hydroxyl-terminated α-Al$_2$O$_3$(0001), 15.3 bridging OH per nm², reaction O-H* + SiPh(OMe)3 → O-SiPh(OMe)2* + MeOH (first ligand exchange), 1.37 nm² simulation cell / r2SCAN+rVV10 (remark: this method missed its lab check on barriers; a higher saddle may lie on the way) / activation barrier (from the adsorbed state): 1.30 eV / transition-state energy (relative to the separated reactants): 0.16 eV / reverse barrier (from the adsorbed products): 1.48 eV / overall barrier (largest rise from any state to a later one, desorption included): 1.30 eV
gas-phase reaction SbHMe2 → SbMe2 + H / ωB97M-V//PBE0-D3(BJ) / bond dissociation enthalpy at 298 K: 276.2 kJ/mol / Gibbs energy of reaction at 298 K and 1 bar: 243 kJ/mol / Gibbs energy of reaction at 500 K and 1 bar: 220 kJ/mol / Gibbs energy of reaction at 700 K and 1 bar: 196 kJ/mol
an O vacancy near the interface of amorphous HfO2 on amorphous InGaZn4O7, 2.7 Å into the amorphous InGaZn4O7 from interface 1, total charge +1, reaction: H in the O vacancy → the vacancy + H on a nearby anion / r2SCAN + harmonic transition-state theory (remark: one path at one site in one model; the reactants have a lower arrangement; only H's modes are counted; no tunnelling; not checked against measurements) / kinetic isotope effect on the forward rate, hydrogen over deuterium (at 125 °C): 1.7 / kinetic isotope effect on the forward rate, hydrogen over deuterium (at 400 °C): 1.5
a-InGaZnO$_4$ at a low density of 5.24 g/cm³, O atom (bonded to 2 In and 1 Ga; to 1 In, 1 Ga and 1 Zn without the defect; 3.81 Å from the defect) at an O vacancy holding two H (charge +2; as one H on metal and a hydroxyl; the missing O was bonded to 2 In and 2 Zn; nearest metals Zn at 1.9 Å, Zn at 2.0 Å, In at 2.3 Å, In at 2.7 Å and Ga at 3.5 Å) / r²SCAN (remark: not checked against measurements; a learned potential made the glass; without the cell's charged background, about 0.2 eV higher per unit of positive charge; with the core hole its sign may differ) / initial-state O 1s binding-energy shift (relative to its element's mean in the defect-free film): 0.12 eV / initial-state O 1s binding-energy shift (relative to the same atom without the defect): 0.12 eV
crystalline germanium (Fd-3m) with 2.0×10²⁰ cm⁻³ of antimony impurities occupying 0.463% of the lattice sites, neutral dopants in a periodic supercell, undoped r2SCAN lattice parameters, without SOC, CBM taken at L / TASK on r2SCAN geometries (remark: the same calculation in HSE06 missed its lab check; the band edge that is followed isn't the host's outermost in this method) / calculated change in the band gap (undoped host with as many electrons in jellium): -0.004 eV
Co [P6$_3$/mmc], free-standing wire, 0.85 nm across and running along [0001],, temperature 300 K, axial current flow, 22 atoms in the 1D unit cell / GGA-PBEsol (remark: not checked against measurements; a lower magnetic state may have been missed) / ballistic conductance: 7.95 G₀ / ballistic conductance per cross-sectional area: 1.07 ×10¹⁵ S/m² / ratio to the bulk's ballistic conductance per area: 0.775 / ratio to the bulk's conductivity (at the same constant relaxation time): 0.769 / share of the ballistic conductance in the majority spin channel: 49 %
Si(100)-(2×1), with one H on each dimer atom, band of the C-C stretch of CH bonded to two C and Hf (2 modes per cell) at the reacting site after the step Si-H* + HfCp(NMe2)3 → Si-Hf(C5H5)(NMe2)2* + HNMe2, 1.2 nm² cell / GGA-PBEsol (remark: the product may have lower forms) / mean length of the stretching bonds: 1.419 Å
the gas-phase reaction PH2Et → PH3 + C2H4 / CCSD(T)//PBE0-D3(BJ) (remark: not checked against measurements) / activation enthalpy at 298 K (one step): 291.0 kJ/mol
alpha-quartz SiO$_2$, Ir in an interstitial position (Ir$_\text{i}$), spin state with total moment 1 μB for defect charge 0 and 0 μB for defect charge -1 / r²SCAN (remark: such energies were too low in their lab check) / vertical emission energy if radiative (electron capture at charge 0): 0.98 eV / vertical photoionization energy (electron release from charge -1): 3.54 eV / vertical emission energy if radiative (hole capture at charge -1): 3.07 eV / vertical photoionization energy (hole release from charge 0): 5.62 eV
isolated Ru adatom at the A step of stepped Rh(111) (square microfacet) / GGA-PBEsol (remark: functionals disagree on its spin) / energy at the step's foot relative to the terrace: -1.329 eV
gas-phase reaction Cu(iPrCp)2 → Cu(iPrCp) + iPrCp / ωB97M(2)//PBE0-D3(BJ) (remark: not checked against measurements; the functionals disagree widely) / bond dissociation enthalpy at 298 K: 224.2 kJ/mol
reaction Ru(C6H6)(chd)* → Ru(cyclo[CH2CHCHCHCHCH])(C6H6)* + H* on Ru(10-15), chd: 1,3-cyclohexadiene / r2SCAN+rVV10//rev-vdW-DF2 (remark: this method puts whole depositions too far uphill) / reaction energy (each species adsorbed separately): -2.15 eV
a free-standing (112) film of 6 cation layers cut from anatase (I41/amd) TiO2, with 3 H2O taken up on each face per 29 Å² cell / r2SCAN+rVV10 (remark: not checked against measurements; these methods wrongly put other TiO2 phases below rutile) / energy relative to the bulk rutile (P42/mnm) phase and free H2O at 0 K: -207.2 meV per cation / energy of the crystal that it was cut from relative to the bulk rutile (P42/mnm) phase: -4.3 meV per cation
SiH2CH2CHCH2 adsorbed on Ni-terminated δ-Ni2Si(100) (axes b < a < c) / RPBE//rev-vdW-DF2 (remark: the same calculation in rev-vdW-DF2 missed its lab check) / formation energy (against CH4(g), SiH4(g) and H2(g)): 1.73 eV
Os [P63/mmc], free-standing 2.38 nm thick (0001) film, 11 atomic layers / PBEsol on rescaled r2SCAN geometries (remark: this method missed its lab check on elements' work functions) / work function: 5.42 eV
ZrN [Fm$\bar{3}$m], Sn dopant on a N site (Sn$_\text{N}$) / PBEsol on r2SCAN geometries (remark: not checked against measurements) / solution energy (against bulk Sn and N2): 10.09 eV